| crystal | space group | theory | result |
|---|---|---|---|
| melanothallite (Cu2OCl2) | - | r2SCAN | Cu rms displacement from equilibrium along a, ⟨u_a²⟩^(1/2), at 298 K 0.122 Å; √⟨u_b²⟩ of Cu at 298 K 0.106 Å; u_rms of Cu along c at 298 K 0.103 Å; O rms displacement from equilibrium along a, ⟨u_a²⟩^(1/2), at 298 K 0.119 Å; √⟨u_b²⟩ of O at 298 K 0.102 Å; u_rms of O along c at 298 K 0.101 Å |
| monoclinic Mn2VSbO6 | P21/c | r2SCAN+U | Mn rms displacement from equilibrium along a, ⟨u_a²⟩^(1/2), at 298 K 0.081 Å; √⟨u_b²⟩ of Mn at 298 K 0.078 Å; u_rms of Mn along c at 298 K 0.086 Å; V rms displacement from equilibrium along a, ⟨u_a²⟩^(1/2), at 298 K 0.059 Å; √⟨u_b²⟩ of V at 298 K 0.057 Å; u_rms of V along c at 298 K 0.060 Å |
| Li2TaO3 | Immm | r2SCAN | Li rms displacement from equilibrium along a, ⟨u_a²⟩^(1/2), at 298 K 0.112 Å; √⟨u_b²⟩ of Li at 298 K 0.092 Å; u_rms of Li along c at 298 K 0.114 Å; Ta rms displacement from equilibrium along a, ⟨u_a²⟩^(1/2), at 298 K 0.083 Å; √⟨u_b²⟩ of Ta at 298 K 0.048 Å; u_rms of Ta along c at 298 K 0.055 Å |
| tetragonal Ba3InS4Cl | I4/mcm | r2SCAN+rVV10 | u_rms of Ba along c at 298 K 0.124 Å; root-mean-square displacement of barium perpendicular to the c axis at 298 K 0.109 Å; u_rms of In along c at 298 K 0.081 Å; root-mean-square displacement of indium perpendicular to the c axis at 298 K 0.103 Å; u_rms of S along c at 298 K 0.104 Å; root-mean-square displacement of sulfur perpendicular to the c axis at 298 K 0.128 Å |
| orthorhombic B6O (boron suboxide) | Cmcm | r2SCAN | B rms displacement from equilibrium along a, ⟨u_a²⟩^(1/2), at 298 K 0.053 Å; √⟨u_b²⟩ of B at 298 K 0.056 Å; u_rms of B along c at 298 K 0.054 Å; O rms displacement from equilibrium along a, ⟨u_a²⟩^(1/2), at 298 K 0.047 Å; √⟨u_b²⟩ of O at 298 K 0.066 Å; u_rms of O along c at 298 K 0.050 Å |
| monoclinic BaCaVO(PO4)2 | P21/c | r2SCAN+U | Ba rms displacement from equilibrium along a, ⟨u_a²⟩^(1/2), at 298 K 0.100 Å; √⟨u_b²⟩ of Ba at 298 K 0.089 Å; u_rms of Ba along c at 298 K 0.100 Å; Ca rms displacement from equilibrium along a, ⟨u_a²⟩^(1/2), at 298 K 0.087 Å; √⟨u_b²⟩ of Ca at 298 K 0.081 Å; u_rms of Ca along c at 298 K 0.089 Å |
| defect chalcopyrite HgAl2Se4 | - | r2SCAN | u_rms of Hg along c at 298 K 0.154 Å; root-mean-square displacement of mercury perpendicular to the c axis at 298 K 0.138 Å; u_rms of Al along c at 298 K 0.102 Å; root-mean-square displacement of aluminum perpendicular to the c axis at 298 K 0.107 Å; u_rms of Se along c at 298 K 0.109 Å; root-mean-square displacement of selenium perpendicular to the c axis at 298 K 0.108 Å |
| lithiowodginite (LiTa3O8) | - | r2SCAN | O rms displacement from equilibrium along a, ⟨u_a²⟩^(1/2), at 298 K 0.081 Å; √⟨u_b²⟩ of O at 298 K 0.080 Å; u_rms of O along c at 298 K 0.079 Å |